DFT results

compound & system & theory & remark & electronic energy of the octet relative to the sextet [eV] \\
\hline
gaseous Mo(NH3)⁻ & sextet, anion of: amminemolybdenum & B2GP-PLYP-D3(BJ)//ωB97X-D3(BJ) & spin-contaminated; the ion is at best metastable & 0.33 \\